low-density a-InGaZnO<sub>4</sub> model with ρ = 5.24 g·cm⁻³, O atom (bonded to 2 In, 1 Ga and 1 Zn; 2.79 Å from the defect) at interstitial H (charge -1; as a hydroxyl; nearest metals In at 2.5 Å, In at 2.7 Å, Zn at 2.8 Å, In at 2.8 Å and In at 3.1 Å); r²SCAN (remark: such values missed their lab check; a learned potential made the glass; metals trap two of the electrons, and in HSE06 such forms are almost never as stable as charge +1; includes a lasting rearrangement of the glass); C_Q (e²qQ/h) of ¹⁷O 2.78 MHz; electric field gradient asymmetry parameter 0.74